CuPbAsS3 [Pmn21, no. 31], neutral H_{i} defect, 24-atom host supercell | LDA (remark: doubtful: a missing or small moment may come from starting with too little spin, or none) | net spin moment of the cell 0.000 μB | largest spin moment on one atom 0.000 μB
CuGaSiO4 [I212121, no. 24], Sb_{Si} defect, on 1 of 4 sublattice sites | PBEsol+SOC | net spin moment of the cell 0.990 μB | largest spin moment on one atom 0.346 μB | largest orbital moment on one atom, in size 0.037 μB
2H-ScCuO2 [P63/mmc], Re substituting for Sc, 12.5% Re | r²SCAN | net spin moment of the cell 2.002 μB | largest spin moment on one atom 1.793 μB
K3V5O14 [P31m, no. 157], Sn_{V} defect (4-fold site), on 1 of 10 sublattice sites | r²SCAN | net spin moment of the cell 1 μB | largest spin moment on one atom 0.190 μB